Calculated properties

PbSnLi<sub>4</sub>I<sub>8</sub> in P-1 was studied in HSE06 (remark: doubtful: it includes the strain energy of another functional's geometry), where its ΔE<sub>mix</sub> vs. C2/m Li<sub>2</sub>SnI<sub>4</sub> and C2/m Li<sub>2</sub>PbI<sub>4</sub> equals 0.201 meV per atom.